1. SmLuSi (I4/mmm): DFT (PBEsol) heat of formation -0.53 eV/atom